Mn3NaO6 [Cmcm] | r2SCAN | density 3.86 g/cm³ | cohesive energy 4.83 eV/atom
CrF6LiNa2 [P21/c] | r2SCAN+U | density 3.33 g/cm³
Fe2IrNiPt [Cm] | r2SCAN | density 14.05 g/cm³ | cohesive energy 5.50 eV/atom | states at Fermi level 0.599 per eV per atom
BMoO4 [I41/amd] | r2SCAN+U | density 5.33 g/cm³ | energy above competing phases 39 meV/atom
LiMnS2 [Pnnm] | r2SCAN | density 3.22 g/cm³ | energy above competing phases -27 meV/atom | cohesive energy 3.84 eV/atom
Al3Ni2Y [P6/mmm] | PBE | density 4.97 g/cm³ | energy above competing phases 21 meV/atom | cohesive energy 4.64 eV/atom | states at Fermi level 0.51 per eV per atom
EuIrGaSn [Cmc21] | LDA | density 11.05 g/cm³ | states at Fermi level 1.10 per eV per atom
CoMnS2 [I-42d] | r2SCAN | density 3.80 g/cm³ | cohesive energy 4.27 eV/atom
Ir2Se5Sn [P2/m] | r2SCAN+rVV10 | density 8.36 g/cm³ | energy above competing phases -23 meV/atom | cohesive energy 4.48 eV/atom
GaGe2La [P-3m1] | r2SCAN | density 6.33 g/cm³ | energy above competing phases 57 meV/atom | cohesive energy 4.21 eV/atom | states at Fermi level 0.53 per eV per atom
PbAl2O4 [Cm] | PBE | density 4.96 g/cm³ | energy above competing phases 36 meV/atom | cohesive energy 5.62 eV/atom [measured: PbAl2O4 (P21): density = 5640 kg/m³]
N3TaTi [Pnma] | r2SCAN | density 9.32 g/cm³ | cohesive energy 6.68 eV/atom | states at Fermi level 0.08 per eV per atom
Lu2O5Se [Cc] | r2SCAN+rVV10 | density 8.34 g/cm³ | energy above competing phases 81 meV/atom | cohesive energy 6.01 eV/atom
calcium tungstate [P2/c] | r2SCAN | density 6.26 g/cm³ | energy above competing phases 32 meV/atom | cohesive energy 6.41 eV/atom [measured: CaWO4 (scheelite, I41/a): density = 6.115 g/cm³ (X-ray)]
AgC3CuKN3 [Cm] | r2SCAN | density 2.60 g/cm³ | energy above competing phases 268 meV/atom | cohesive energy 4.88 eV/atom
Na3LaMg6As6 [R-3] | r2SCAN | density 3.60 g/cm³ | cohesive energy 3.06 eV/atom
Cl11Hg5Rb [C2/m] | r2SCAN+D3 | density 5.25 g/cm³ | energy above competing phases -6 meV/atom
Mn2NaO4 [C2/m] | r2SCAN+U | density 4.34 g/cm³ | states at Fermi level 0.38 per eV per atom
Mo2O12Y5 [C2/m] | PBE | density 5.41 g/cm³ | energy above competing phases -21 meV/atom | cohesive energy 6.82 eV/atom
Cu2WO4 [P4/nbm] | r2SCAN | density 6.73 g/cm³ | cohesive energy 5.29 eV/atom
Al3Ni2PtZr3 [P-62m] | r2SCAN | density 7.45 g/cm³ | cohesive energy 5.56 eV/atom | states at Fermi level 0.769 per eV per atom
F7Ni2 [Imma] | r2SCAN+U | density 3.81 g/cm³ | energy above competing phases 63 meV/atom | states at Fermi level 0.55 per eV per atom
Na4MoO4 [C2/m] | r2SCAN | density 3.15 g/cm³ | energy above competing phases 44 meV/atom | cohesive energy 4.15 eV/atom
B2NiTa [Pnma] | r2SCAN | density 11.46 g/cm³ | energy above competing phases -49 meV/atom | cohesive energy 6.92 eV/atom | states at Fermi level 0.21 per eV per atom [measured: B2NiTa (phase not stated): density = 10.1 g/cm³]